DFT results

RPA@PBEsol predicts that Au₄PtNi₃ (R-3m) (remark: doubtful: it includes the strain energy of another functional's geometry) has an energy of mixing from PtAu and NiAu in the R-3m structure of -25.44 meV/atom.